With r2SCAN+rVV10, we obtain for the reaction O-Si(OEt)3* + H2O → O-Si(OH)(OEt)2* + EtOH (co-reactant's ligand exchange; following O-H* + Si(OEt)4 → O-Si(OEt)3* + EtOH; the grafted Si is bonded to one O of the surface) on α-cristobalite SiO2(101) terminated by 4.9 non-geminal single silanol groups per nm² (1.63 nm² cell) (remark: the saddle covers only part of the step) a R(Si-O) in the transition-state geometry, new bond of 1.80 Å, a distance between H and O at the transition state, the shorter of two bonds the reaction forms of 1.18 Å, a distance between H and O at the transition state, the longer of two bonds the reaction forms of 1.43 Å, a transition-state interatomic distance of the O–H bond broken in the reaction, smaller of two values of 1.07 Å, a transition-state interatomic distance of the O–H bond broken in the reaction, larger of two values of 1.24 Å and a R(Si-O) in the transition-state geometry, bond broken of 1.79 Å. With r2SCAN+rVV10, we obtain for the etch step (*Si)2Si(OH)2 + H2O(g) → (*Si)Si(OH)3 + *SiH (H2O breaking the Si-Si back bond; once the site has reacted with 1 H2O) on Si(100)-(2×1):H with one H on each dimer atom (1.18 nm² cell) an interatomic Si-O distance in the activated complex (bond made by the reaction) of 1.82 Å, an interatomic Si-H distance in the activated complex (bond made by the reaction) of 2.29 Å, an interatomic O-H distance in the activated complex (bond cleaved by the reaction) of 0.98 Å, a Si–Si distance at the saddle point, bond broken by the reaction of 3.15 Å and a lower bound on the imaginary frequency of the transition state of 103 1/cm. With r2SCAN+rVV10, we obtain for the etch step (*Ge)(*GeH)(*Si)SiH + H2O(g) + H2O(g) → (*Ge)(*GeH)(*Si)Si(OH) + H2(g) + H2O(g) (H2O replacing H, with a second H2O as the proton's relay) on Si0.5Ge0.5(100)-(2×1), with one H on each dimer atom (at a site where one Si atom starts bonded to H at 1.49, Si at 2.36, Ge at 2.40, Ge at 2.45 Å, 1.22 nm² cell) (remark: one random arrangement of the alloy) an interatomic Si-O distance in the activated complex (bond made by the reaction) of 1.76 Å, an interatomic O-H distance in the activated complex (bond made by the reaction) of 1.08 Å, a H-H distance at the transition state (a bond that the reaction forms) of 1.24 Å, a r‡(O-H), shorter of two cleaved bonds of 1.09 Å, an O-H interatomic distance at the saddle point, longer of two bonds the reaction breaks of 1.39 Å and an interatomic Si-H distance in the activated complex (bond cleaved by the reaction) of 1.66 Å.